First-principles data

crystal, case, functional, minimum C-Rh internuclear distance [angstrom], q_Bader(C solute) [e], "segregation-induced normal expansion of the grain boundary, relative to the undecorated boundary [angstrom]"
C at the Σ5 (210)[001] symmetric tilt grain boundary in fcc Rh, "interstitial, 6.19 solute atoms per nm²", r²SCAN, 1.96, -0.59, 0.38